First-principles data

| Crystal | Space group | Method | Bulk modulus K [GPa] | measured |
|---|---|---|---|---|
| Cd3Mg2S4Se | R3m, rhombohedral | PBEsol | 57 | - |
| Ta2BaO6 | P-31m, trigonal | PET-OMat-S (machine-learned potential) | 88 | - |
| Au3SrBa2O6 | C2/m, monoclinic | SevenNet-0 (machine-learned potential) | 49 | - |
| BiIr2SbP2 | P21, monoclinic | PET-OMat-S (machine-learned potential) | 138 | - |
| TiVN | P4/nmm | HSE06 | 255 | - |
| SnGaAgSc | Pmmm, orthorhombic | HSE06 | 80 | - |
| Ca3SbBr3 | Pm-3m, cubic | PET-MAD-S 1.6 (machine-learned potential) | 31 | - |
| MoWGeSi3 | Amm2, orthorhombic | PBEsol | 216 | - |
| LaCu2Si3 | P6/mmm | PBEsol | 117 | - |
| Ba2Ge3Sn | Pmm2, orthorhombic | PET-OMat-S (machine-learned potential) | 35 | - |
| chalcopyrite GaAgSe2 | - | PBEsol | 60 | bulk modulus = 65 GPa (chalcopyrite) |
| CoZrGe2 | P4/nmm, tetragonal | PBEsol | 140 | - |
| PtCu4 | I4/m | EAM (force field) | 154 | - |
| In3Ir2Sc3 | P-62m, hexagonal | PBEsol | 112 | - |
| GaAuNiSr | R3m, rhombohedral | MACE-MPA-0 (machine-learned potential) | 51 | - |
| CuNi2Ru | P-6m2, hexagonal | MACE-MPA-0 (machine-learned potential) | 185 | - |